{"compound": "HfZrS4", "space_group": "C2/m", "system": "-4.5% uniaxial strain along [010], other dimensions held", "method": "r²SCAN+D3(BJ)", "energy relative to the unstrained cell [meV/atom]": 23.61, "uniaxial stress, positive in tension [GPa]": -7.520}
{"compound": "tetragonal CsK₄CuO₂Se", "space_group": "P4/mmm", "system": "+1.5% [001] uniaxial strain", "method": "r²SCAN+D3(BJ)-ATM", "energy relative to the unstrained cell [meV/atom]": 1.085, "uniaxial stress, positive in tension [GPa]": 0.791}
{"compound": "zinc blende ZnSe", "system": "(110)-plane biaxial strain: -2%", "method": "r2SCAN", "energy relative to the unstrained cell [meV/atom]": 7.306, "mean in-plane stress, positive in tension [GPa]": -2.536}
{"compound": "trigonal Ni₂Ga₂Sn", "space_group": "P3̄m1", "system": "(0001)-plane biaxial strain: -1.5%", "method": "PBEsol", "remark": "doubtful", "energy relative to the unstrained cell [meV/atom]": 5.022}
{"compound": "ZnTe", "space_group": "F-43m", "system": "+2.4% uniaxial strain along [001], other dimensions held", "method": "PBEsol", "energy relative to the unstrained cell [meV/atom]": 2.653, "uniaxial stress, positive in tension [GPa]": 1.686}
{"compound": "trigonal MgCd₂O₃", "space_group": "P3̄m1", "system": "(0001)-plane biaxial strain: +0.75%", "method": "PET-OMat-S (machine-learned potential)", "energy relative to the unstrained cell [meV/atom]": 0.952, "mean in-plane stress, positive in tension [GPa]": 1.646}
{"compound": "monoclinic Al₄N₃P", "space_group": "Pm", "system": "(001)-plane biaxial strain: -1.5%", "method": "PET-OMAD-S (machine-learned potential)", "energy relative to the unstrained cell [meV/atom]": 4.270, "mean in-plane stress, positive in tension [GPa]": -3.658}
{"compound": "orthorhombic NiSi", "space_group": "Pnma", "system": "+1.5% [010] uniaxial strain", "method": "MACE-MPA-0 (machine-learned potential)", "energy relative to the unstrained cell [meV/atom]": 0.467, "uniaxial stress, positive in tension [GPa]": 0.816}
{"compound": "monoclinic ordered SnS₀.₄Te₀.₆", "space_group": "Cm", "system": "(001)-plane biaxial strain: +1%", "method": "r2SCAN", "energy relative to the unstrained cell [meV/atom]": -5.430, "mean in-plane stress, positive in tension [GPa]": 0.408}
{"compound": "orthorhombic ordered Mg₀.₇₅Zn₀.₂₅O", "space_group": "Cmmm", "system": "(001)-plane biaxial strain: +2.4%", "method": "PET-MAD-S 1.6 (machine-learned potential)", "energy relative to the unstrained cell [meV/atom]": 11.88, "mean in-plane stress, positive in tension [GPa]": 8.165}
{"compound": "monoclinic ordered YInSe₂.₅S₀.₅", "space_group": "Cm", "system": "-4.5% uniaxial deformation along [001], cell otherwise fixed", "method": "r²SCAN+D3(BJ)", "energy relative to the unstrained cell [meV/atom]": 15.06, "uniaxial stress, positive in tension [GPa]": -3.896}
{"compound": "Cd3GeI8", "space_group": "R-3m", "system": "+1% biaxial strain in the (0001) plane, other dimensions held", "method": "rVV10", "energy relative to the unstrained cell [meV/atom]": 1.236, "mean in-plane stress, positive in tension [GPa]": 0.526}
{"compound": "tetragonal W₂B", "space_group": "I4/mcm", "system": "(110)-plane biaxial strain: +1.5%", "method": "PET-OMAD-S (machine-learned potential)", "energy relative to the unstrained cell [meV/atom]": 9.363, "mean in-plane stress, positive in tension [GPa]": 8.136}
{"compound": "rhombohedral ordered Si₀.₂₅Ge₀.₇₅", "space_group": "R3m", "system": "(0001)-plane biaxial strain: +1.5%", "method": "Tersoff (force field)", "energy relative to the unstrained cell [meV/atom]": 5.760, "mean in-plane stress, positive in tension [GPa]": 2.740}
{"compound": "hexagonal AgAuAl₂O₄", "space_group": "P6̄m2", "system": "+3% [0001] uniaxial strain", "method": "PBEsol+D3", "energy relative to the unstrained cell [meV/atom]": 14.20, "uniaxial stress, positive in tension [GPa]": 13.54}
{"compound": "AlBN2", "space_group": "P3m1", "system": "+1% biaxial strain in the (0001) plane, other dimensions held", "method": "PBEsol", "energy relative to the unstrained cell [meV/atom]": 2.911, "mean in-plane stress, positive in tension [GPa]": 5.689}
{"compound": "GaAlAsSb", "space_group": "Pmm2", "system": "-0.5% biaxial strain in the (001) plane", "method": "PET-OMAD-S (machine-learned potential)", "energy relative to the unstrained cell [meV/atom]": 0.344, "mean in-plane stress, positive in tension [GPa]": -0.424}
{"compound": "GaAlN2", "space_group": "Pmmn", "system": "-2% biaxial strain in the (100) plane", "method": "r2SCAN", "energy relative to the unstrained cell [meV/atom]": 15.23, "mean in-plane stress, positive in tension [GPa]": -13.95}
{"compound": "Pb5SnTe6", "space_group": "C2/m", "system": "+2.25% biaxial strain in the (100) plane", "method": "r²SCAN+rVV10", "energy relative to the unstrained cell [meV/atom]": 6.604, "mean in-plane stress, positive in tension [GPa]": 1.362}
{"compound": "rhombohedral ordered Mg₀.₈Zn₀.₂S₀.₆Se₀.₄", "space_group": "R3m", "system": "(0001)-plane biaxial strain: +0.5%", "method": "r2SCAN", "energy relative to the unstrained cell [meV/atom]": 0.406, "mean in-plane stress, positive in tension [GPa]": 0.553}
{"compound": "tetragonal GeSi₅", "space_group": "I4̄m2", "system": "-0.8% [001] uniaxial strain", "method": "r2SCAN", "energy relative to the unstrained cell [meV/atom]": 0.548, "uniaxial stress, positive in tension [GPa]": -1.039}
{"compound": "trigonal In₂GaTeSe₂", "space_group": "P3m1", "system": "+1.6% uniaxial deformation along [112̄0], cell otherwise fixed", "method": "r²SCAN+D3(BJ)", "energy relative to the unstrained cell [meV/atom]": 1.667, "uniaxial stress, positive in tension [GPa]": 1.103}
{"compound": "InN", "space_group": "F-43m", "system": "+1.6% biaxial strain in the (001) plane", "method": "r2SCAN", "energy relative to the unstrained cell [meV/atom]": 3.038, "mean in-plane stress, positive in tension [GPa]": 2.026}
{"compound": "rhombohedral Ba₂SrH₃O₃Br₃", "space_group": "R3", "system": "-1% [112̄0] uniaxial strain", "method": "optB88-vdW", "energy relative to the unstrained cell [meV/atom]": 0.232, "uniaxial stress, positive in tension [GPa]": -0.345}